1. Cu (space group Fm-3m, cubic), Bi solute atom at the (111) surface, unreconstructed, with the B step (close-packed, with a triangular microfacet), on the vicinal (332) surface with terraces 11.7 Å wide, one Bi per 7.6 Å of step, with Bi as an adatom on the terrace, in an fcc hollow: PBEsol height above the unrelaxed terrace 2.03 Å, shortest Bi-Cu distance 2.58 Å